First-principles data

With HSE06, we obtain for a neutral oxygen interstitial (Oᵢ) in ScGa₃Al₂N₆ (space group P4̄m2) (48 atoms per supercell) a calculated widest gap near the Fermi level of 3.741 eV and a calculated gap between filled and empty levels of 3.741 eV.

Calculations on a neutral nickel-on-aluminum antisite (Ni_Al) (next to 11 Al and 1 Ni) in NiAl₈ (space group I4/mmm) (27-atom cell, Ni-rich growth conditions) with HSE06 (remark: doubtful: it includes the strain energy of another functional's geometry) yield a defect formation energy of -1.05 eV.

Calculations on InAl3P3As (space group R3m) with r2SCAN yield a lattice constant a of 3.981 Å and a lattice constant c of 39.10 Å.

With HSE06, we obtain for the (110) surface of CrRh2Te4 (space group C2/m) (11.3 Å film) (remark: doubtful) a work function of 4.99 eV.